Task: estimate the rev-vdW-DF2 result for CH₃CH(C)NCHCNC(CH₂)CH₂* → CH₃CH(C)NCHCNC(CH)CH₂* + H* on Ni(111).
Answer: transition-state C–H bond length for the bond being broken 1.83 Å, transition-state imaginary-mode wavenumber with immobile slab atoms, sign dropped 774 1/cm, net adsorbate charge at the transition state from Bader analysis -1.45 e and zero-point vibrational energy correction to the forward reaction barrier -0.21 eV

Q: What does rev-vdW-DF2 give for formation of cyclo[CH₂CH₂CHCHCH]* and H* from cyclo[CH₂CH₂CH₂CHCH]* on the Mo(110) facet?
A: The transition-state C–H bond length for the bond being broken is 1.54 Å, the transition-state imaginary-mode wavenumber with immobile slab atoms, sign dropped is 954 1/cm, the net adsorbate charge at the transition state from Bader analysis is -0.91 e and the zero-point vibrational energy correction to the forward reaction barrier is -0.17 eV.

Q: What does rev-vdW-DF2 give for C₂H₄* → CH₂CH* + H* on Ru(10-11)?
A: The transition-state C–H bond length for the bond being broken is 1.53 Å, the transition-state imaginary-mode wavenumber with immobile slab atoms, sign dropped is 896 1/cm, the net adsorbate charge at the transition state from Bader analysis is -0.46 e and the zero-point vibrational energy correction to the forward reaction barrier is -0.14 eV.

Q: What does rev-vdW-DF2 give for CH₂C(O)O* → CHC(O)O* + H* on Rh(111)?
A: The transition-state C–H bond length for the bond being broken is 1.60 Å, the transition-state imaginary-mode wavenumber with immobile slab atoms, sign dropped is 763 1/cm, the net adsorbate charge at the transition state from Bader analysis is -0.63 e and the zero-point vibrational energy correction to the forward reaction barrier is -0.15 eV.

Q: What does rev-vdW-DF2 give for CHCHC* → CCHC* + H* on Ir(211)?
A: The transition-state C–H bond length for the bond being broken is 1.57 Å, the transition-state imaginary-mode wavenumber with immobile slab atoms, sign dropped is 1013 1/cm, the net adsorbate charge at the transition state from Bader analysis is -0.57 e and the zero-point vibrational energy correction to the forward reaction barrier is -0.15 eV.

Task: estimate the rev-vdW-DF2 result for H loss from CH₃CH₂CH₂CH* to give CH₃CH₂CH₂C* and H* on Si-terminated C49-TiSi₂(021) (a axis shortest, b axis longest).
Answer: transition-state C–H bond length for the bond being broken 1.64 Å, transition-state imaginary-mode wavenumber with immobile slab atoms, sign dropped 885 1/cm, net adsorbate charge at the transition state from Bader analysis -1.50 e and zero-point vibrational energy correction to the forward reaction barrier -0.15 eV

Task: estimate the rev-vdW-DF2 result for the reaction CH3CH2C* → CH3CHC* + H* on Al-terminated Al3Ti(110).
Answer: transition-state C–H bond length for the bond being broken 1.64 Å, transition-state imaginary-mode wavenumber with immobile slab atoms, sign dropped 662 1/cm, net adsorbate charge at the transition state from Bader analysis -2.30 e and zero-point vibrational energy correction to the forward reaction barrier -0.16 eV

Q: What does rev-vdW-DF2 give for Cp(ads) → cyclo[CCHCHCHCH](ads) + H(ads) on CoSi₂(110) (Co/Si termination)?
A: The transition-state C–H bond length for the bond being broken is 1.82 Å, the transition-state imaginary-mode wavenumber with immobile slab atoms, sign dropped is 731 1/cm, the net adsorbate charge at the transition state from Bader analysis is -2.26 e and the zero-point vibrational energy correction to the forward reaction barrier is -0.20 eV.

Task: estimate the rev-vdW-DF2 result for CH₃CH(CH₃)CH₃(ads) → CH₃CH(CH₂)CH₃(ads) + H(ads) on NiAl(110) with mixed Al/Ni termination.
Answer: transition-state C–H bond length for the bond being broken 1.67 Å, transition-state imaginary-mode wavenumber with immobile slab atoms, sign dropped 962 1/cm, net adsorbate charge at the transition state from Bader analysis -0.26 e and zero-point vibrational energy correction to the forward reaction barrier -0.16 eV

Q: What does rev-vdW-DF2 give for formation of cyclo[CCHCH₂CHCHCHCHCH]* and H* from cyclo[CH₂CHCHCHCHCHCHCH]* on the Cu(111) facet?
A: The transition-state C–H bond length for the bond being broken is 1.95 Å, the transition-state imaginary-mode wavenumber with immobile slab atoms, sign dropped is 880 1/cm, the net adsorbate charge at the transition state from Bader analysis is -0.64 e and the zero-point vibrational energy correction to the forward reaction barrier is -0.22 eV.

Task: estimate the rev-vdW-DF2 result for Al₃Sc(111), Al/Sc-terminated: cyclo[C(CH₃)CH₂CH₂CH₂CH]* → cyclo[C(CH₃)CH₂CH₂CHCH]* + H*.
Answer: transition-state C–H bond length for the bond being broken 1.55 Å, transition-state imaginary-mode wavenumber with immobile slab atoms, sign dropped 752 1/cm, net adsorbate charge at the transition state from Bader analysis -1.06 e and zero-point vibrational energy correction to the forward reaction barrier -0.18 eV

Task: estimate the rev-vdW-DF2 result for CH₃CH₂CH₂CH₂* → CH₃CH₂CH₂CH* + H* on W(110).
Answer: transition-state C–H bond length for the bond being broken 1.65 Å, transition-state imaginary-mode wavenumber with immobile slab atoms, sign dropped 894 1/cm, net adsorbate charge at the transition state from Bader analysis -0.79 e and zero-point vibrational energy correction to the forward reaction barrier -0.15 eV